Simulation summary

Within DFT-LDA, CoSe [P6₃/mmc] (under 3 GPa) is found to have a density of states within about 0.2 eV of the Fermi level of 0.904 states/eV per atom and a mean Fermi velocity of 3.665 10⁵ m/s. Within DFT (PBE), Ti₃W₃SiGe₂ [P6̄2m] is found to have a density of 10.25 g/cm³, a mean distance to the nearest neighbour of 2.576 Å, a lattice constant a of 7.038 Å, a lattice constant c of 3.281 Å and a mean distance from the W site to its 12 nearest neighbours of 2.842 Å. TaMo₃S₅Se₃ [Pm] (under uniaxial strain of +1.5% in the [001] direction) was studied in optB88-vdW, where its density of states within about 0.4 eV of the Fermi level equals 0.229 states/eV per atom, its energy relative to the unstrained cell equals 0.614 meV/atom and its uniaxial stress, positive in tension equals 0.654 GPa. Within DFT (PBE), Sr₂ZrRuO₆ [I4/m] is found to have a volume of 13 Å³/atom. ScCu₃Ga₂O₆ [C2/m] was studied in r2SCAN meta-GGA (remark: doubtful), where its hole mass (harmonic mean over directions) equals 3.571 m_e. Within DFT (PBEsol), strontiofluorite (SrF₂) (+1% (110) biaxial strain) (remark: without LO-TO splitting) is found to have a top optical phonon of 283 cm-1. When unstrained SrF2 (fluorite, Fm-3m) is measured, the highest zone-centre phonon is 383 cm⁻¹ (300 K). NaNbO₃ [Amm2] (under uniaxial strain of -1% in the [010] direction) was studied in DFT (PBE), where its energy relative to the unstrained cell equals 0.789 meV/atom and its uniaxial stress, positive in tension equals -1.927 GPa. CdI2-type MgI₂ (+3.38% shear, axes [11̄00] and [112̄0]) was studied in PET-OMAD-S+D3(BJ) (machine-learned potential), where its energy relative to the unstrained cell equals 2.057 meV/atom and its shear stress equals 0.637 GPa. Within DFT (PBEsol), Pb₂HfTiO₆ [P4/mmm] is found to have a theoretical smallest direct gap of 1.688 eV. Sc₂GaAlO₆ [Cm] (under uniaxial strain of +0.75% in the [100] direction) was studied in SevenNet-0 (machine-learned potential), where its volume equals 11 Å³/atom. HfSn4S8Se2 [P3m1] was studied in optB88-vdW (remark: doubtful: it includes the strain energy of another functional's geometry), where its energy of formation equals -0.7 eV/atom. CoPt [P6₃/mmc] was studied in PET-OMat-S (machine-learned potential), where its lowest optical phonon at the zone centre (negative if imaginary) equals 66.39 cm⁻¹.